DFT results

interstitial N at the coincidence interface of B20 CoSi(001) with TiN(001), interfacial solute density of one atom per 0.77 nm², 4:9 surface cells in coincidence at 0°, TiN side strained by -2.4% and -2.4% / r2SCAN meta-GGA (remark: not checked against measurements; an idealized interface, with no sites tried inside the TiN; the host has moments that may be an artifact; the interface was relaxed in a higher electronic state) / interstitial-solute segregation energy to the TiN fracture surface from bulk CoSi (negative for favorable segregation): -1.63 eV
interstitial N at the coincidence interface of B20 CoSi(001) with O-terminated α-quartz SiO2(0001), one solute atom per 1.54 nm², matched at 8:7 surface cells, rotated by 0°, SiO2 strained by 2.9% and 1.8% / r2SCAN meta-GGA (remark: not checked against measurements; an idealized interface, with no sites tried inside the SiO2; the partner has distorted; the host has moments that may be an artifact; the interface was relaxed in a higher electronic state; the conductor would break within itself first; the fracture surfaces are metastable; the bare oxygen-rich face may have a lower form) / interstitial-solute segregation energy to the CoSi fracture surface from bulk CoSi (negative for favorable segregation): -3.55 eV